Calculated properties

Within r²SCAN on HSE06 geometries, an iron dopant on a silicon site (Fe<sub>Si</sub>) in low quartz (silica) (charge -2, spin 2, about C2 symmetry, nucleus: O with 2 Si at 1.59 to 1.63 Å, 4.44 Å from the atom with the most spin, mean of 2 alike) (remark: in a test radical the isotropic part was over 25% off the all-electron value) is found to have a ¹⁷O A<sub>iso</sub> of -1.02 MHz and an anisotropic part b of the ¹⁷O hyperfine interaction (A∥ = a<sub>iso</sub> + 2b) of -0.16 MHz. An iron dopant on a hafnium site (Fe<sub>Hf</sub>) in m-hafnium oxide (charge -1, spin 5/2, about C1 symmetry, nucleus: O with 1 Fe at 1.97 Å and 2 Hf at 2.05 to 2.11 Å, 1.97 Å from the atom with the most spin) was studied in DD-PBE0 on HSE06 geometries, where its ¹⁷O A<sub>iso</sub> equals -13.4 MHz, its anisotropic part b of the ¹⁷O hyperfine interaction (A∥ = a<sub>iso</sub> + 2b) equals -2.46 MHz, its ¹⁷O NQCC equals -2.16 MHz and its atomic spin population (Voronoi partitioning) equals 0.142 electrons.